KHBr2 (P63/mmc) / DFT-HSE06 / theoretical energy gap: 5.60 eV
(110) GaPt₂SbTi₂ surface (I4̄2d, #122), slab thickness = 4.3 Å / DFT-r2SCAN / theoretical energy gap: 0.00 eV
MgPSe3 (R-3), sheet, 2 layers / HSE06+D3 / theoretical energy gap: 3.08 eV
(010) BRh₂ surface (Pnma, #62), slab thickness = 3.8 Å / WC / theoretical energy gap: 0.00 eV